Compound & Space group & System & Functional & Remark & Result \\
\hline
hexagonal Ba2NiSi3 & P-62m & r2SCAN-relaxed structure & LAK + Boltzmann transport with a constant mean free path & not checked against measurements & relative resistivity change in a transverse magnetic field (orbital effect, averaged over three axes, B times mean free path of 100 T nm) 2.6 %; relative resistivity change in a transverse magnetic field (orbital effect, averaged over three axes, B times mean free path of 1000 T nm) 100 %; three-axis-averaged longitudinal orbital magnetoresistance at Bλ = 100 T·nm 1.1 %; three-axis-averaged longitudinal orbital magnetoresistance at Bλ = 1000 T·nm 31 % \\
Rh(CH3)(PF3)2 on Al/Rh-terminated RhAl(110) & - & - & rev-vdW-DF2 & - & total net Bader charge summed over the adsorbate atoms -0.77 e; work function change upon adsorption at one adsorbate per 1.77 nm² 0.19 eV; ω_max of the adsorbate (harmonic) 3057 cm-1 \\
HfO2 & Pca21 & N on O's site, in its lowest form at each charge & DD-r2SCAN & not checked against measurements & lowest eigenvalue of the elastic dipole tensor in charge state +1, with the Fermi level at the VBM (positive for lattice expansion) 0.6 eV; middle eigenvalue of the elastic dipole tensor, charge state +1, E_F at the valence band maximum (positive for lattice expansion) 8.2 eV; largest eigenvalue of the defect force-dipole tensor at charge +1, with the Fermi level at the valence band edge (positive when the defect expands the lattice) 11.7 eV \\
MoO(acac)* on Mo(111) & - & acac: acetylacetonate & rev-vdW-DF2 & this method missed its lab check & formation energy ΔE_f with respect to solid molybdenum and gaseous CH4, H2O and H2 0.97 eV \\
gas-phase reaction Ta(iPr)F4 → TaHF4 + propene & - & - & PBE0-D3(BJ) & not checked against measurements & ΔH(298 K) of reaction 137.0 kJ/mol; reaction entropy at 298 K and 1 bar 156 J/(mol K) \\
zinc blende boron arsenide & - & substitutional hafnium on the boron site (Hf_B) & DD-RSH-CAM & this method missed its lab check & q_max (stable charge states) 1 e; lowest charge state that is stable -1 e \\
bare Ru(0001) slab & - & Cl atom (in Cl3MoO; bonded to Mo, and to 2 Ru of the surface; one of 2 alike) of the adsorbed product of the step MoOCl4 → MoOCl3* + Cl*, surface coverage 0.99 nm⁻² & r2SCAN ΔSCF on r2SCAN+rVV10 geometries & not checked against measurements; the product may have lower forms & BE(Cl 2p3/2) + Φ(adsorbate-free surface) − BE(Cl 2p3/2, Cl bonded to Mo in MoOCl4 gas) -2.07 eV; initial-state part of BE(Cl 2p3/2) + Φ(adsorbate-free surface) − BE(2p3/2 of Mo-bonded Cl in MoOCl4 gas) 0.34 eV; Cl 2p3/2 BE shift due to final-state effects, referenced to Cl bound to Mo in MoOCl4 vapor (WF of the adsorbate-free surface added to the BE) -2.41 eV \\
initially bare amorphous Al2O3 slab with 7.2 O/nm² removed and 2 F added in place of each & - & reaction O(surface) + F2(g) → 2 F(surface) + 1/2 O2(g), surface unit cell of 1.11 nm² & HSE06//r2SCAN+rVV10 & not checked against measurements; a rebuilt layer, which a real surface needn't reach; one patch of a glass that a learned potential made; the slab may be too thin & mean differential reaction energy over the range from zero to this coverage -4.98 eV \\
amorphous indium gallium zinc oxide with an atomic ratio of In:Ga:Zn = 3:1:2 & - & O atom (bonded to 1 In, 1 Ga and 2 Zn at 1.88 to 2.38 Å), non-defective cell, melt-quench realization 7 & HSE06 on r2SCAN geometries & such values missed their lab check; a learned potential made the glass & ¹⁷O NMR quadrupolar coupling parameter C_Q 2.69 MHz \\
InGaZnO4 in a low-density amorphous state at 4.75 g/cm³ & - & O atom (bonded to 1 In, 1 Ga and 1 Zn; to 2 In, 1 Ga and 1 Zn without the defect; 3.28 Å from the defect) at an O vacancy holding one H (charge -1; as H on metal; the missing O was bonded to 3 In; nearest metals In at 2.0 Å, In at 2.6 Å, In at 2.9 Å, Zn at 3.1 Å and In at 3.6 Å) & DFT (r2SCAN) & such values missed their lab check; a learned potential made the glass; metals trap two of the electrons, and in HSE06 such forms are almost never as stable as charge +1; the sign means little, as η is near 1 & ¹⁷O NMR quadrupolar coupling parameter C_Q 3.34 MHz; EFG asymmetry parameter η 0.99 \\
CCHCHCHC* → CHCHCHC* + C* on Al-terminated θ-CuAl2(001) & - & - & harmonic transition-state theory on r2SCAN+rVV10//rev-vdW-DF2 & the same calculation in rev-vdW-DF2 missed its lab check on barriers & log₁₀ of the forward rate constant k_f (s⁻¹) at 200 °C -3.0; log₁₀ of the forward rate constant k_f (s⁻¹) at 300 °C -0.3; log₁₀ of the forward rate constant k_f (s⁻¹) at 400 °C 1.7; log10(k_rev/s⁻¹) at 300 °C, per site at unit coverages 5.3 \\
CHNHCHC/Ni(111) adsorption system & - & - & RPBE//rev-vdW-DF2 & the same calculation in rev-vdW-DF2 missed its lab check & ΔE_f (vs. CH4(g), NH3(g), H2(g)) 5.40 eV \\
gas-phase dissociative ionization e⁻ + TiCl2(OMe)2 → TiCl2(OMe) + OCH3⁺ (rearranged) + 2 e⁻ & - & - & PBE0-D3(BJ)//ωB97X-D3(BJ) & not checked against measurements & thermodynamic threshold energy at 0 K 11.19 eV \\
Si(100)-(2×1) with H-Si-Si-H surface dimers & - & reaction Si-H* + Si(nPr)Cl3 → Si-Si(nPr)Cl2* + HCl (ligand exchange on a hydrogen-ended surface), surface cell area 1.18 nm² & transition-state theory on HSE06-D3(BJ)//r2SCAN+rVV10 & not checked against measurements; another reaction may be faster & log rate (base 10, s⁻¹ per free site) with the gas at 1 Torr as the initial state, at 100 °C -17.6; log rate (base 10, s⁻¹ per free site) with the gas at 1 Torr as the initial state, at 200 °C -13.8; log rate (base 10, s⁻¹ per free site) with the gas at 1 Torr as the initial state, at 300 °C -11.4; log rate (base 10, s⁻¹ per free site) with the gas at 1 Torr as the initial state, at 400 °C -9.6; common logarithm of the rate constant in s⁻¹ for the adsorbed reactant to cross the barrier at 100 °C -11.4; common logarithm of the rate constant in s⁻¹ for the adsorbed reactant to cross the barrier at 200 °C -6.4 \\
amorphous phase of GeS2 & - & reaction Ge-S + H2O → Ge-OH + H-S of one molecule with one Ge-S bond, representative scissile bond of 2.26 Å, attacked Ge center 4-fold coordinated by S, departing S 2-fold by Ge with a bond angle of 82° & rev-vdW-DF2 on r2SCAN+rVV10 geometries & the same calculation in r2SCAN+rVV10 missed its lab check on reaction energies; a learned potential made the glass & reaction energy ΔE referenced to the isolated molecule and the bare glass, negative if favorable 0.17 eV \\
hexagonal GeOsZr & P-62m & r2SCAN-relaxed structure & PBEsol + Boltzmann transport with a constant relaxation time & the same calculation in r2SCAN missed its lab check on Hall coefficients for a constant mean free path; a component's sign depends on the scattering that is assumed; so anisotropic that a polycrystal's value can lie far from the mean & ordinary Hall coefficient R_0 at 295 K in a weak field parallel to a (negative for electron-like carriers) 0.582 ×10⁻¹⁰ m³/C; 295 K low-field ordinary Hall coefficient (B along c, electrons negative, holes positive) -17.3 ×10⁻¹⁰ m³/C; direction-averaged ordinary low-field Hall coefficient R_H at 295 K (negative for electrons) -5.37 ×10⁻¹⁰ m³/C \\